{"compound": "Si–Ge oxidation by H2O2(aq) in SiGe modeled as the Si(GeH3)3-GeH3 cluster", "system": "multistep oxidation in 1 M etchant with 3 extra explicit solvent waters", "method": "LC-ωPBE-D3(BJ)/SMD//B3LYP-D4", "remark": "this method missed its lab check; the change with temperature is unreliable; ωB97M-V's barriers for Ge and SiGe are far above those from measured etch rates", "per-bond log10 TST rate (rate in s⁻¹) for 1 M etchant at T = 80 °C": -11.8}
{"compound": "NbAs", "space_group": "I41md", "system": "free-standing 1.18 nm thick (001) film, 8 atomic layers, unlike faces with the top one Nb-terminated, with 8.3 O atoms/nm² adsorbed in an ordered layer on the top face", "method": "PBEsol on rescaled r²SCAN geometries", "remark": "not checked against measurements", "surface binding energy per adsorbed O atom with respect to ½ O2 (negative if favourable, not ZPE-corrected) [eV]": -4.15}
{"compound": "the reaction Mo(EtCp)* → Mo* + (EtCp)* on Mo(110)", "method": "RPBE//rev-vdW-DF2", "remark": "this method puts whole depositions too far uphill", "reaction energy relative to isolated adsorbed species, without coadsorbate interactions [eV]": -0.34}
{"compound": "initially bare Ru(0001), after adsorbing 15.9 N per nm²", "system": "0.76 nm² cell", "method": "rev-vdW-DF2//r²SCAN+rVV10", "remark": "a rebuilt layer, which a real surface needn't reach; r2SCAN+rVV10 missed its lab check on level shifts", "WF [eV]": 5.77, "work function change relative to the unmodified surface [eV]": 0.54}
{"compound": "monoclinic HfO2", "space_group": "P21/c", "system": "vacancy of Hf, charge -1, spin 1/2, about C1 symmetry, nucleus: O with 1 O at 1.32 Å and 1 Hf at 2.73 Å, part of the defect and with the most spin", "method": "hybrid DFT (HSE06)", "remark": "the state is in doubt", "principal component of A(¹⁷O) with the smallest absolute value [MHz]": 56.3, "principal component of A(¹⁷O) with the second-largest magnitude [MHz]": 60.1, "largest-magnitude principal value of the ¹⁷O hyperfine tensor [MHz]": -273, "A_iso^core(¹⁷O) [MHz]": 92.3}
{"compound": "clean Mo(110) compared with amorphous SiO2 with an OH density of 4.1 nm⁻²", "system": "initial uptake of MoCl5 after the inhibitor diethyl disulfide (100 Pa; a full layer wherever it stays), P_prec = 10 Pa", "method": "transition-state theory on rev-vdW-DF2//r²SCAN+rVV10 (no better than guessing on published processes)", "remark": "this method missed its lab check on sticking probabilities; first steps on ideal surfaces, not a film's selectivity; one patch of a glass that a learned potential made; the slab has a lower form; this approach missed its lab check on selectivity; uptake on Mo(110) is rough; uptake on SiO2 may be too low", "orders of magnitude by which uptake on Mo(110) is faster than on SiO2 at 250 °C": 2.0, "orders of magnitude by which uptake on Mo(110) is faster than on SiO2 at 400 °C": 2.5, "orders of magnitude by which uptake on Mo(110) is faster than on SiO2 at 550 °C": 2.8}
{"compound": "amorphous Si3N4 with 4.3 NH2 and 4.3 NH per nm²", "system": "bis(cyclopentadienyl)ruthenium adsorbed on a full inhibitor layer of acetylacetone (enol) (bound by Hacac + NH2* → C5H7O2* + NH3; 3.4 per nm²), 1.16 nm² cell", "method": "r²SCAN+rVV10", "remark": "one patch of a glass that a learned potential made; the slab has a lower form", "closest H···H contact between the adsorbed molecule and the inhibitor layer [Å]": 2.07, "vertical distance of the precursor's Ru above the undisturbed layer's highest heavy atom [Å]": 2.2, "net Bader charge on the adsorbed molecule [e]": 0.01}
{"compound": "OH-covered Cu2O(100) (5.6 bridging OH per nm²), a model for native Cu oxide", "system": "reaction C6H11O* + H2 → C6H12O + H* at a full inhibitor layer of 3-hexyne (bound by hexyne + H* → C6H11*; 2.8 per nm²), surface cell area 1.43 nm², p = 10 Pa", "method": "transition-state theory on rev-vdW-DF2//r²SCAN+rVV10", "remark": "r2SCAN+rVV10 missed its lab check on layers' densities and losses; an unconfirmed saddle; with estimated vibrations", "log10 of the net rate per site in s⁻¹ at 150 °C, ignoring competing reactions": -7.9, "log10 of the net rate per site in s⁻¹ at 250 °C, ignoring competing reactions": -5.6, "log10 of the net rate per site in s⁻¹ at 350 °C, ignoring competing reactions": -4.2, "log10 of the net rate per site in s⁻¹ at 450 °C, ignoring competing reactions": -3.2}
{"compound": "2×2 adatom structure of clean Si(111)", "system": "reaction SnH4(g) → SnH3* + H* (dissociative adsorption; SnH3 goes to the Si adatom and H to the Si rest atom) at an adatom and the nearest rest atom (bare Si and bare Si), in-plane supercell area 1.54 nm²", "method": "r²SCAN+rVV10", "remark": "other bonds change too; the product isn't quite the equation's", "ΔE_ZPE of the product state, referenced to the separated reactants [eV]": 0.05}
{"compound": "amorphous In-Ga-Zn oxide (In:Ga:Zn = 1:1:2)", "system": "O atom (bonded to 1 In and 3 Zn; 3.07 Å from the defect) at an O vacancy holding one H (charge +1; as H on metal; the missing O was bonded to 1 In and 3 Zn; nearest metals Zn at 1.8 Å, In at 2.1 Å, Zn at 2.3 Å, Zn at 2.5 Å and Zn at 3.6 Å)", "method": "DFT (r2SCAN)", "remark": "not checked against measurements; a learned potential made the glass; without the cell's charged background, about 0.2 eV higher per unit of positive charge; with the core hole its sign may differ", "initial-state O 1s core-level binding energy shift relative to the O average in the defect-free film [eV]": 0.37, "initial-state contribution to the O 1s binding energy shift, referenced to the same atom with no defect present [eV]": 0.31}
{"compound": "unsupported 7-cation-layer Hf0.5Zr0.5O2 (-101) slab cleaved from the monoclinic P21/c phase", "system": "Hf and Zr ordered on alternating planes, unpassivated", "method": "r²SCAN+rVV10", "remark": "not checked against measurements", "ECoN in cation layer 1 from the surface (mean of both sides)": 4.8, "ECoN in cation layer 2 from the surface (mean of both sides)": 6.8, "ECoN in cation layer 3 from the surface (mean of both sides)": 7.0, "ECoN in cation layer 4 from the surface (mean of both sides)": 6.8}
{"compound": "a regular Si-O bond near the interface of SiO2 on Si0.5Ge0.5(001) strained to Si", "system": "0.6 Å into the Si0.5Ge0.5 from interface 1, total charge 0, reaction: Si-O + H2 → Si-H + H-O", "method": "r²SCAN+rVV10", "remark": "one path at one site in one model; the reactants have a lower arrangement; not checked against measurements", "forward reaction barrier [eV]": 2.33, "reaction energy (negative = exothermic) [eV]": 1.66}
{"compound": "MgCl2(10-14) facet", "system": "reaction Mg* + 2 Cl* + 2 iPrOH(g) → Mg vacancy + Mg(OiPr)2(g) + 2 HCl(g) at a top Mg atom (originally bonded to 5 Cl), 1.56 nm² slab cell", "method": "rev-vdW-DF2//r²SCAN+rVV10", "remark": "r2SCAN+rVV10 missed its lab check on which materials etch", "overall reaction energy per removed atom [eV]": 4.67}
{"compound": "isolated system of one neutral aluminum atom and one neutral ruthenium atom", "system": "putative electronic ground state", "method": "scalar-relativistic r²SCAN", "energy of the highest occupied orbital at an internuclear distance of 0.2 Å [eV]": -4.76, "energy of the highest occupied orbital at an internuclear distance of 0.25 Å [eV]": -4.72, "energy of the highest occupied orbital at an internuclear distance of 0.3 Å [eV]": -4.66, "energy of the highest occupied orbital at an internuclear distance of 0.35 Å [eV]": -4.57, "energy of the highest occupied orbital at an internuclear distance of 0.4 Å [eV]": -4.11, "energy of the highest occupied orbital at an internuclear distance of 0.45 Å [eV]": -4.07}
{"compound": "Si3Ge (P-4m2) at a substitutional N doping level of 1.5×10²¹/cm³ (4.17% of Si positions)", "system": "ordered alloy, periodic array of neutral dopants, site beside 4 Si, at the undoped r2SCAN lattice, site symmetry m, no spin-orbit coupling", "method": "LAK on r²SCAN geometries", "remark": "not checked against measurements; another form is close in energy, and other methods may prefer it", "atom-projected weight of N at the conduction band edge E_C [%]": 0.0, "CB edge exchange splitting (minority spin minus majority spin) [eV]": 0.017}
{"compound": "gas-phase dissociative electron attachment e⁻ + SnMe2(CF3) → SnMe(CF3)⁻ + CH3", "method": "r²SCAN-D4//ωB97X-D3(BJ)", "remark": "not checked against measurements", "0 K thermochemical threshold energy [eV]": -0.03}
{"compound": "the gas-phase reaction SiCl2I2 → SiCl2 + I2", "method": "transition-state theory on r²SCAN-D4//PBE0-D3(BJ) with Lindemann falloff", "remark": "the same calculation in ωB97M-V missed its lab check on main-group rates; the saddle lies below the separated products; the program warned about an electronic state", "log10(k_uni/s⁻¹) at 300 °C, 100 Pa N2 buffer gas": -12.8}
{"compound": "indium monoantimonide", "system": "substitutional Co impurity at the In site (Co_In)", "method": "r²SCAN+rVV10 with HSE06 band edges", "remark": "a further charge may be stable; this method missed its lab check", "highest stable defect charge state [e]": 0.00, "lowest stable net charge [e]": -1}
{"compound": "Si⁺ + OH + 2e⁻ product channel in the electron ionization of gas-phase Si(OH)", "method": "CCSD(T)//ωB97X-D3(BJ)", "remark": "not checked against measurements", "0 K thermochemical threshold energy [eV]": 13.14}
{"compound": "gas-phase dissociative electron attachment e⁻ + Ta(NtBu)Br2 → Ta(NtBu)Br + Br⁻", "method": "r²SCAN-D4//ωB97X-D3(BJ)", "remark": "not checked against measurements; a ground state's spin is unsure", "0 K thermochemical threshold energy [eV]": 1.46}
{"compound": "the gas-phase dissociation Al(CF3)Cl → Al(CF3) + Cl", "method": "ωB97M-V//ωB97X-D3(BJ)", "remark": "not checked against measurements", "bond dissociation energy at 0 K [eV]": 3.27}
{"compound": "gas-phase reaction GaH2Br → GaH + HBr", "method": "transition-state theory on r²SCAN-D4//PBE0-D3(BJ)", "remark": "not checked against measurements; the saddle lies below the separated products", "log10 k_uni (s⁻¹) in the high-pressure limit at 200 °C": -7.7, "log10 k_uni (s⁻¹) in the high-pressure limit at 300 °C": -3.9, "log10 k_uni (s⁻¹) in the high-pressure limit at 400 °C": -1.2}
{"compound": "junction of face-centered cubic iridium (111) with NiAl(110) in the CsCl structure", "system": "bottom-up, matched 13:7 in-plane cells, ≤ 1.4% lattice strain, aligned close-packed directions", "method": "r²SCAN + Landauer transport", "remark": "this method missed its lab check on sharp joins of pure metals; an idealized interface", "specific resistance [fΩ m²]": 0.750, "mean electron reflection probability for incidence from the lower Ir [%]": 65.1, "R̄ (incident from the upper NiAl) [%]": 35.0, "Landauer conductance divided by cross-sectional area [×10¹⁵ S/m²]": 0.6673}
{"compound": "WOF4 on tetragonal WSi2(112) with Si termination", "method": "rev-vdW-DF2", "remark": "this method missed its lab check on binding energies", "harmonic Gibbs free energy of adsorption at 10 Pa and 200 °C [eV]": 0.67, "harmonic Gibbs free energy of adsorption at 10 Pa and 300 °C [eV]": 0.92, "harmonic Gibbs free energy of adsorption at 10 Pa and 400 °C [eV]": 1.16}